Calculated properties

formula	symmetry	case	functional	remark	result
loss of one Cl atom from adsorbed Al(CH3)Cl to the Ni(111) surface, leaving Al(CH3)* and Cl*	-	-	harmonic transition-state theory on rev-vdW-DF2	this method missed its lab check on barriers; the saddle is mainly another motion than the bond's breaking	log10 of the forward rate constant in s⁻¹ (200 °C) 11.6; log10 of the forward rate constant in s⁻¹ (300 °C) 11.7; log10 of the forward rate constant in s⁻¹ (400 °C) 11.8; log10 of the backward rate constant in s⁻¹ (300 °C, per site at unit coverages) 10.1
the reaction SiH3N(CH3)2* → N(CH3)2* + SiH3* on Si-terminated TaSi2(10-12) precovered with 11.8 Si per nm²	-	1.53 nm² cell	r2SCAN+rVV10//rev-vdW-DF2	the same calculation in rev-vdW-DF2 missed its lab check on clean surfaces' barriers; it binds differently on the clean surface	energy of the transition state less that on the clean surface, both relative to the gas 0.75 eV
amorphous In-Zn-O with In:Zn = 2:1	-	H atom (of a hydroxyl; nearest O at 0.995 and 1.73 Å; its O has Zn at 2.06 Å (which has 4 O), In at 2.19 Å (6 O)) at interstitial H (charge -1; as a hydroxyl; nearest metals Zn at 2.4 Å, In at 2.8 Å, In at 2.9 Å, In at 3.0 Å and In at 3.1 Å)	r2SCAN meta-GGA	such values missed their lab check, which had only other elements; a learned potential made the glass; metals trap two of the electrons, and in HSE06 such forms are almost never as stable as charge +1	quadrupole coupling C_Q of ²H 0.208 MHz; field-gradient asymmetry η 0.03
interstitial Ge defect in the near-interface region of a HfO2/SiO2/Si0.75Ge0.25(001) stack with the Si0.75Ge0.25 strained to match Si	-	1.4 Å into the amorphous SiO2 from interface 4, the lower (001) face of Si0.75Ge0.25 against SiO2, bonded to 3 O at charge +2, bonded to 1 H + 1 O + 2 Si at charge 0	TASK	one site in one model; shallow levels aren't counted; the defect moves or rebonds away from this site	stable charge across the gap of Si0.75Ge0.25 0.00 e
amorphous In-Ga-Zn oxide (In:Ga:Zn = 2:3:1)	-	O atom (of those within 4 Å) whose 1s level changes most at an O vacancy holding two H (charge 0)	r2SCAN ΔSCF	not checked against measurements; a learned potential made the glass; some sites include a lasting rearrangement of the glass	core-level O 1s binding-energy shift (relative to its element's mean in the defect-free film, mean over 8 sites) -0.14 eV; core-level O 1s binding-energy shift (relative to its element's mean in the defect-free film, lowest of 8 sites) -1.12 eV; core-level O 1s binding-energy shift (relative to its element's mean in the defect-free film, highest of 8 sites) 0.30 eV; scatter (1σ) of the core-level O 1s binding-energy shift (over 8 sites) 0.44 eV
hexagonal MoSi2	P6_222	C40, [1-100](11-21) shear, all other σij = 0	r2SCAN meta-GGA	this method missed its lab check; treated as a metal, though r2SCAN gives it a small gap	ideal shear strength (first peak of the true stress) 24.4 GPa; ratio of the ideal strength to the shear modulus 0.135
wurtzite GaN	P63mc	Cd on Ga's site next to Mg on Ga's site, charge -1, spin 1/2, about Cs symmetry, nucleus: Ga with 4 N at 1.93 to 1.96 Å, 5.12 Å from the atom with the most spin, mean of 2 alike	r2SCAN on HSE06 geometries	the isotropic part lacks core polarization; in a test radical the isotropic part was over 25% off the all-electron value	isotropic ⁶⁹Ga hyperfine coupling a -14.2 MHz; axial ⁶⁹Ga hyperfine coupling b (A∥ = a + 2b) 2.05 MHz
θ-Al2O3	-	hydrogen interstitial defect neighboring a vacancy on the aluminum sublattice (H_i–V_Al), charge 0, spin 1, on the Al site with 4 O at a mean 1.77 Å, about C1 symmetry, nucleus: O with 2 Al at 1.90 Å, with the most spin	HSE06 hybrid DFT	-	isotropic ¹⁷O hyperfine coupling a -23.3 MHz; axial ¹⁷O hyperfine coupling b (A∥ = a + 2b) -66.7 MHz; quadrupole coupling eQVzz/h of ¹⁷O -15.6 MHz; field-gradient asymmetry η 0.23; net spin on the atom (in its Voronoi cell) 0.907 electrons; net s spin on the atom (in its PAW sphere) 0.013 electrons
clean Pd(111) surface after uptake of 5.1 F atoms/nm²	-	reaction F(g) → F(surface), surface area of 0.79 nm² per cell	rev-vdW-DF2//r2SCAN+rVV10	r2SCAN+rVV10 missed its lab check; its electronic state is in doubt; r2SCAN+rVV10's magnetism here may be an artefact	mean reaction energy (from zero up to this coverage) -3.29 eV
reaction SiH3N(CH3)2* → SiH2N(CH3)2* + H* on Ni-terminated δ-Ni2Si(100) (axes b < a < c) precovered with 2.9 CH2CHCH2 per nm²	-	in-plane cell area 1.05 nm²	harmonic transition-state theory on rev-vdW-DF2	this method missed its lab check on clean surfaces' barriers; the layer rearranges into a higher form than its reference, and a lower one may exist; it may split as it lands; may be too fast, as any rise to the separated fragments isn't counted	log10 of the forward rate constant in s⁻¹ (200 °C) 13.0; log10 of the forward rate constant in s⁻¹ (300 °C) 13.1; log10 of the forward rate constant in s⁻¹ (400 °C) 13.1
a shorted capacitor of wurtzite Ga0.67Sc0.33N (0001) between Ir(111) electrodes	-	8 cation planes thick, ordered alloy with zigzag chains of the rarer cation, fcc Ir strained to fit the film, abrupt single-domain model, at the interface that the polarization points toward	r2SCAN+rVV10	not checked against measurements	areal density of contacts from the film's Ga to the electrode's Ir 15.3 per nm²; shortest length of contacts from the film's Ga to the electrode's Ir 2.53 Å; mean length of contacts from the film's Ga to the electrode's Ir 2.82 Å; areal density of contacts from the film's Sc to the electrode's Ir 14.1 per nm²; shortest length of contacts from the film's Sc to the electrode's Ir 2.71 Å; mean length of contacts from the film's Sc to the electrode's Ir 3.18 Å
V_Si near the interface of HfO2-capped SiO2 on Si(110)	-	on the Si side, 2.8 Å from interface 1 (SiO2 on the top (110) face of Si), site with 4 Si nearest neighbors	HISS	one site in one model; includes a wider rearrangement of the stack; not converged with the cell's size; the same calculation in HSE06 missed its lab check	transition level above valence band of Si (+2/0) 0.02 eV
the aqueous cleavage of the Ge-Se bond of GeH2(OH)-SeGeH3 (a cluster model of GeSe) by HCl	-	3 further explicit waters, etchant at 1 mol/L, its parts already together, associative path	ωB97M-V/C-PCM//B3LYP-D4	this method missed its lab check; the change with temperature is unreliable	log10 of the Eyring rate per bond in s⁻¹ (80 °C, 1 mol/L of preassociated etchant) 1.4
orthorhombic Mo2C	Pbcn	interstitial chlorine diffusion, fastest direction: [001]	RPBE + harmonic transition-state theory on rescaled r2SCAN geometries and vibrations	not checked against measurements; the lowest interstitial has a host atom off its site, which may take a high barrier to reach; in the undisturbed crystal it would dissolve less, bind to vacancies more strongly and perhaps move faster; the small cell strains the saddle, raising its energy; one saddle of the network is mostly a move of host atoms, with an assumed prefactor; most of the impurity would be trapped at vacancies, so a measured diffusivity would be lower; reaching this path from the most stable site may cost more	log10 of the diffusivity in m²/s (100 °C) -15.3; log10 of the diffusivity in m²/s (400 °C) -11.6; log10 of the diffusivity in m²/s (800 °C) -9.9; activation energy of diffusion (Arrhenius slope at 400 °C) 0.62 eV; log10 of the diffusion prefactor D0 in m²/s (400 °C) -7.0
the gas-phase oxidative addition RhCl(PF3) + H2S → RhH(SH)Cl(PF3)	-	-	PW6B95-D3(BJ)//ωB97X-D3(BJ)	the same calculation in ωB97M-V missed its lab check on activation energies; part of the path wasn't followed, so the barrier may be higher	transition-state enthalpy at 298 K (relative to the separated reactants, singlet path) -91.0 kJ/mol
monoclinic HfO2	P2_1/c	vacancy on the oxygen sublattice neighboring magnesium substituting for hafnium (V_O–Mg_Hf), oxygen site having 3 hafnium neighbours, mean distance 2.08 Å, excess of spin-up over spin-down worth 1 μB at charge -1 and 0 μB at charge -2, charge -2 relaxed to a metastable form	HSE06 hybrid DFT	-	transition level above valence band (-1/-2) 5.09 eV; transition level below conduction band (-1/-2) 0.63 eV
amorphous Ga-Zn-O with Ga:Zn = 1:1	-	O atom (neighbours Ga at 1.84 Å (which has 4 O), Ga at 1.96 Å (5 O), Zn at 2.02 Å (4 O); 1.92 Å from the defect) at an O vacancy (charge +2; the missing O was bonded to 2 Ga and 1 Zn; nearest metals Ga at 1.9 Å, Ga at 2.0 Å, Zn at 2.2 Å, Zn at 3.1 Å and Ga at 3.2 Å), broadening of 1 eV, energy axis shifted so the ZnO peak matches experiment	LAK with a full core hole on r2SCAN geometries	such values missed their lab check; a learned potential made the glass	onset of the O K-edge absorption (where the cross-section reaches 0.25 Mb) 532.07 eV; centroid of the O K-edge absorption (over 528 to 548 eV) 538.55 eV; peak energy of the O K-edge absorption (1st of 2 peaks) 535.0 eV; peak energy of the O K-edge absorption (2nd of 2 peaks) 546.2 eV
cubic Rh	Fm-3m	Cl adatom on the (111) surface, non-reconstructed (332) vicinal, 12.3 Å terraces separated by close-packed type-B steps with triangular microfacets, Cl at the step in 1-fold coordination with edge Rh, Cl–Cl spacing 8.0 Å along the step	DFT (PBEsol)	not checked against measurements; on a coarse k-mesh; may be a saddle	energy above its best site at the step 0.53 eV
Sb2Te3	R-3m	tetradymite structure, in shear on (0001) along [2-1-10], other stresses relaxed	optB88-vdW	not checked against measurements	engineering shear strain at the peak stress 5.2 %
cubic ordered Mg0.75Cd0.25Te	P-43m	germanium substituting for tellurium (Ge_Te), ordered phase of the alloy	DD-RSH-CAM	-	emission width at 300 K (hole capture at charge -1) 0.40 eV
Si(100)-(2×1), with one H on each dimer atom	-	gain peak (mostly the antisymmetric C-H stretch of CH3 bonded to C; the higher in wavenumber of 2 such) in the infrared difference spectrum (after less before, reacting groups only, field normal to the surface, 20 cm-1 line width) of the step Si-H* + Ir(acac)3 → Si-Ir(acac)2* + Hacac, 1.2 nm² cell	r2SCAN+rVV10	the product may have lower forms	harmonic wavenumber 3132 cm-1
SiH3SiH2 adsorbed on (111)-oriented, Ni/Si-terminated NiSi after prior adsorption of 6.9 Cl atoms per nm²	-	in-plane cell area 1.16 nm²	rev-vdW-DF2	-	net Bader charge on the adsorbate 0.21 e; work function change on adsorption -0.30 eV; highest harmonic wavenumber of the adsorbate 2205 cm-1
SiO2(101) (α-cristobalite, 4.9 single silanols/nm²)	-	reaction Y-O-H* + Sn(NMe2)4 → Y-O-Sn(NMe2)3* + HNMe2 (next cycle's ligand exchange; following O-H* + YCp3 → O-Y(C5H5)2* + CpH and then O-Y(C5H5)2* + H2O → O-Y(C5H5)(OH)* + CpH and then O-Y(C5H5)(OH)* + H2O → O-Y(OH)2* + CpH; the grafted Y is bonded to three O and one OH of the surface), in-plane supercell area of 1.63 nm²	transition-state theory on HSE06-D3(BJ)//r2SCAN+rVV10	r2SCAN+rVV10 missed its lab check on barriers; a barrierless path may exist; a surface group had already gained or lost an atom, unlike in the equation; the starting fragment isn't quite the equation's	log10 of the rate constant of crossing the barrier in s⁻¹ (from the adsorbed state, 100 °C) 9.3; log10 of the rate constant of crossing the barrier in s⁻¹ (from the adsorbed state, 200 °C) 10.1; log10 of the rate constant of crossing the barrier in s⁻¹ (from the adsorbed state, 300 °C) 10.6; log10 of the rate constant of crossing the barrier in s⁻¹ (from the adsorbed state, 400 °C) 11.0
one Se atom on free-standing graphene with a single C vacancy whose 3 rim atoms are replaced by N	-	-	transition-state theory on HSE06-D3(BJ) on r2SCAN+rVV10 geometries	not checked against measurements; bonds of the sheet break open; the atom probably desorbs more easily than it passes; rough, by a factor of ten or more; no tunnelling	log10 of the rate of crossing the barrier through the sheet in s⁻¹ (from where it lands, 25 °C) -51.4; log10 of the rate of crossing the barrier through the sheet in s⁻¹ (from where it lands, 400 °C) -16.1
Si substituting for Al at the coincidence interface of Al-terminated θ-CuAl2(001) with Ti(0001)	-	1 solute per 1.08 nm², 3:15 surface unit cell match, twist angle 15°, Ti strain 0.1% and -3.6%	r2SCAN meta-GGA	not checked against measurements; an idealized interface, with no sites tried inside the Ti; the partner has distorted; may depend strongly on the coverage; the host has moments that may be an artifact; the interface was relaxed in a higher electronic state; the fracture surfaces are metastable; the conductor would break within itself first	free-surface segregation energy from a substitutional site in bulk CuAl2 (negative if bound) (solute on the CuAl2 fracture surface) -0.25 eV
amorphous In-Zn-O with In:Zn = 1:3	-	O atom (of those within 4 Å) whose 1s level changes most at an O vacancy holding two H (charge 0)	HSE06 on r2SCAN geometries	such values missed their lab check; a learned potential made the glass; some sites include a lasting rearrangement of the glass	size of the quadrupole coupling C_Q of ¹⁷O (mean over 7 sites) 3.84 MHz; size of the quadrupole coupling C_Q of ¹⁷O (lowest of 7 sites) 0.93 MHz; size of the quadrupole coupling C_Q of ¹⁷O (highest of 7 sites) 5.31 MHz; scatter (1σ) of the size of the quadrupole coupling C_Q of ¹⁷O (over 7 sites) 1.57 MHz
Ru(CO)5* dissociation to Ru(CO)4* and CO* on the Al-terminated RuAl(100) surface at a precoverage of 16.1 H nm⁻²	-	in-plane cell area 1.61 nm²	harmonic transition-state theory on optB88-vdW//rev-vdW-DF2	the same calculation in rev-vdW-DF2 missed its lab check on clean surfaces' barriers; may be too fast, as any rise to the separated fragments isn't counted	log10 of the forward rate constant in s⁻¹ (200 °C) 9.8; log10 of the forward rate constant in s⁻¹ (300 °C) 10.7; log10 of the forward rate constant in s⁻¹ (400 °C) 11.3
reaction in which H2O2 in water oxidizes the germanium–silicon bond of the SiGe model cluster Ge(OH)F2-SiH3	-	3 additional explicit water molecules, 1 M etchant, stepwise oxidation	LC-ωPBE-D3(BJ)/SMD//B3LYP-D4	this method missed its lab check; the change with temperature is unreliable; ωB97M-V's barriers for Ge and SiGe are far above those from measured etch rates	log10 of the Eyring rate per bond in s⁻¹ (80 °C, 1 mol/L of etchant) -2.9
Ru(0001)/a-SiO2/Ru(0001) stack with 1.1 extra O atoms per nm²	-	O atom (bonded to 1 Si at 1.60 Å and 1 Ti at 1.82 Å with an angle of 155°; bonded to the added Ti; 3.8 Å into the amorphous SiO2 from the electrode's outer plane) at Ti on Si's site (2.6 Å into the amorphous SiO2 from the electrode's outer plane) in a stack	LAK ΔSCF on r2SCAN geometries	atoms' shifts narrowly missed their lab check; one small model of the interface; the shift's zero is unsure by a few tenths of an eV	core-level O 1s binding-energy shift (relative to the mean line 3 to 5.5 Å from the metal in the amorphous SiO2 without the defect) -1.48 eV
IrO2	P42/mnm	Sb migration by the vacancy mechanism, on Ir's site, paired with a vacancy of Ir, rich limits set by the pure elements or spontaneous vacancies, ignoring other compounds	optB86b-vdW on r2SCAN geometries	the same calculation in r2SCAN missed its lab check; a structure wasn't relaxed in its final electronic state; diffusion in real samples may be far faster	activation energy of diffusion with equilibrium vacancies (Ir-rich) 7.47 eV; activation energy of diffusion with equilibrium vacancies (O-rich) 4.64 eV
β-Si3N4	P63/m	Mg on Si's site next to P on Si's site, charge 0, spin 1/2, about C1 symmetry, nucleus: N with 3 Si at 1.73 to 1.75 Å, 2.75 Å from the atom with the most spin	DD-PBE0 on HSE06 geometries	-	isotropic ¹⁴N hyperfine coupling a 2.80 MHz; axial ¹⁴N hyperfine coupling b (A∥ = a + 2b) 1.71 MHz; quadrupole coupling eQVzz/h of ¹⁴N -2.32 MHz; net spin on the atom (in its Voronoi cell) 0.026 electrons
gaseous MoCl5(AsH3)	-	name: (arsine)pentachloromolybdenum	G0W0@ωB97X-D3(BJ)//ωB97X-D3(BJ)	not checked against measurements	binding energy of occupied level 1 (counted from the highest, with levels of like energy grouped) 9.1 eV; binding energy of occupied level 2 (counted from the highest, with levels of like energy grouped) 10.3 eV; binding energy of occupied level 3 (counted from the highest, with levels of like energy grouped) 10.4 eV; binding energy of occupied level 4 (counted from the highest, with levels of like energy grouped) 10.7 eV; binding energy of occupied level 5 (counted from the highest, with levels of like energy grouped) 11.2 eV; binding energy of occupied level 6 (counted from the highest, with levels of like energy grouped) 11.4 eV